Calculated properties

We ran r²SCAN on an O atom (bonded to 2 In and 1 Ga; 3.54 Å from the defect) at interstitial H (charge -1; as a hydroxyl; nearest metals Ga at 2.5 Å, Zn at 2.5 Å, Ga at 2.9 Å, Zn at 2.9 Å and Zn at 3.2 Å) in low-density non-crystalline InGaZnO4 (mass density 4.75 g/cm³) (remark: such values missed their lab check; a learned potential made the glass; metals trap two of the electrons, and in HSE06 such forms are almost never as stable as charge +1; includes a lasting rearrangement of the glass) and found that its ¹⁷O quadrupole coupling C_Q (eQV_zz/h) is 4.77 MHz and its asymmetry ηQ of the quadrupole coupling tensor is 0.59.